First-principles data

Crystal, Case, Theory, Remark, "Piezoelectric constant d33,f of a clamped film (along c) [pm/V]"
Pca2₁ Hf0.5Zr0.5O2 with Y on 9.38% and V on 9.38% of the cation sites, "zero stress, single Hf13Zr13Y3V3O64 SQS, single domain, axis 1 ∥ long axis, axis 3 ∥ P (fluorite reference)", PBEsol, not checked against measurements; the polar phase is strongly distorted; functionals disagree widely, -18.65